Calculated properties

HISS run on MgO (Fm-3m), P on O's site, net spin 0 μB at charge +3 and 1 μB at charge +2 (remark: it has rearranged away from the named sites; a lower electronic state was found; one charge is never the lowest (negative U); one vibration describes it poorly; such values missed their lab check) finished: Huang-Rhys parameter for charge state +3, from the relaxed geometry of charge state +2 = 73, effective phonon energy ħΩ in charge state +3, along the +3/+2 configuration coordinate = 43 meV, Huang-Rhys parameter for charge state +2, from the relaxed geometry of charge state +3 = 89, effective phonon energy ħΩ in charge state +2, along the +3/+2 configuration coordinate = 32 meV
optB88-vdW//rev-vdW-DF2 run on surface step HCHO(ads) → HCO(ads) + H(ads) on CsCl-structured RuSi(110) with mixed Ru/Si termination (remark: the same calculation in rev-vdW-DF2 missed its lab check) finished: activation energy (Ea) relative to the adsorbed reactant state = 0.70 eV, ETS − E(gas-phase reactant) = -0.35 eV
ωB97M-V//r2SCAN+rVV10 run on SiH2(NHtBu)2 adsorbed on β-Si3N4(0001) with 6.0 OH and 6.0 NH per nm², coverage 0.67 per nm², intact (remark: not checked against measurements; the surface is metastable, as it has a lower form) finished: binding energy to the surface (negative if bound) = -0.95 eV
r2SCAN ΔSCF on r2SCAN+rVV10 geometries run on bare W(110), Si atom (bonded to O and 3 C) of intact adsorbed SiMe3(OMe), coverage 0.88 per nm² (remark: not checked against measurements; the hole is probably overscreened in this small cell) finished: core-level Si 2p3/2 binding-energy shift (relative to Si bonded to O and 3 C in gaseous SiMe3(OMe), after adding the adsorbate-free surface's work function) = 0.24 eV, final-state (screening) part of the Si 2p3/2 shift (relative to Si bonded to O and 3 C in gaseous SiMe3(OMe), after adding the adsorbate-free surface's work function) = -1.76 eV
r2SCAN+rVV10 run on (OH + H)/Si(100)-(2×1) (one pair per dimer, all OH on one side of the row), surface Si atom (bonded to O and 2 Si, and to O of the adsorbate; 1.4 Å below the adsorbate-free surface's top heavy atom) beside reacted butanal (inserted into a surface Si-Si bond), coverage 0.85 per nm² (remark: other products may be lower) finished: length of the Si–O bond = 1.65 Å, shortest Si-Si bond distance = 2.33 Å, largest bond length d(Si–Si) = 2.37 Å, Si–O bond length to the adsorbate = 1.64 Å
r2SCAN run on amorphous Ga-Zn-O with Ga:Zn = 1:1, Ga atom (with a share of the trapped electrons; neighbours O at 1.82, 1.92 and 1.96 Å; nearest metal Zn at 2.43 Å; 1.38 Å from the defect) at an O vacancy (charge 0; the missing O was bonded to 2 Ga and 1 Zn; nearest metals Ga at 1.4 Å, Zn at 1.8 Å, Ga at 2.1 Å, Ga at 3.3 Å and Zn at 3.3 Å) (remark: such values missed their lab check; a learned potential made the glass) finished: ⁷¹Ga NMR quadrupolar coupling parameter C_Q = -22.8 MHz, electric-field-gradient (EFG) asymmetry η = 0.51
PBE0-D3(BJ)//ωB97X-D3(BJ) run on gas-phase dissociative ionization e⁻ + FeCpCl(CO)2 → FeCpCl(CO) + CO⁺ + 2 e⁻ (remark: not checked against measurements; a ground state's spin is unsure) finished: thermochemical reaction threshold ΔE(0 K) = 14.93 eV
ωB97M-V/SMD//B3LYP-D4 run on reaction H2O + [Al(OH)3(NH2)]⁻ → NH3 + [Al(OH)4]⁻ in aqueous solution, undissociated molecules at 1 mol/L in pure water, no explicit solvent (remark: checked against only a few measurements) finished: free-energy change ΔG from reactants to products at 25 °C = -74.6 kJ mol⁻¹, electronic reaction energy = -66.5 kJ mol⁻¹
r2SCAN run on amorphous In-Ga-Zn-O (In:Ga:Zn = 1:2:1), O atom (bonded to 2 In and 1 Ga; 3.18 Å from the defect) at interstitial H (charge -1; as H on metal; nearest metals Ga at 1.7 Å, In at 2.1 Å, In at 2.4 Å, Zn at 2.8 Å and In at 3.0 Å) (remark: such values missed their lab check; a learned potential made the glass; usually not the lowest form at this charge; includes a lasting rearrangement of the glass) finished: ¹⁷O C_Q = 5.01 MHz, electric-field-gradient (EFG) asymmetry η = 0.30
r2SCAN+rVV10 run on bare Ru(0001), reaction Hf(NMe2)4 → C8H23HfN4* + H* (by C-H scission; Hf(NMe2)4 = tetrakis(dimethylamido)hafnium) at a full inhibitor layer of bis(dimethylamino)dimethylsilane (bound by SiMe2(NMe2)2 → SiC6H17N2* + ½ H2; 1.9 per nm²), 1.57 nm² cell (remark: the inhibitors move aside, over an unknown barrier) finished: QTAIM charge of the reacting C atom at the transition state = 0.29 e, QTAIM charge of the reacting H atom at the transition state = -0.11 e
LC-ωPBE-D3(BJ)/SMD//B3LYP-D4 run on the aqueous cleavage of the Si-O bond of Si(OH)3-OB(OH)2 (a cluster model of borosilicate glass) by H3PO4, 3 further explicit waters, etchant at 1 mol/L, associative path (remark: this method missed its lab check) finished: free energy of activation ΔG_act (25 °C, max. rise from reactants or any prior minimum) = 59.6 kJ mol⁻¹, per-bond log10 TST rate (rate in s⁻¹) for 1 M etchant at T = 25 °C = 2.4
RPBE run on coherent Ir(111)/Ru(0001) interface doped with S, one solute atom per 0.77 nm², matched at 1:1 surface cells, rotated by 0°, Ru strained by 0.5% and 0.5% (remark: the same calculation in r2SCAN missed its lab check; an idealized interface, with no sites tried inside the Ru; the conductor would break within itself first) finished: ΔW_sep per solute atom (Rice-Wang), solute on the Ru fracture surface, negative for embrittlement = -4.77 eV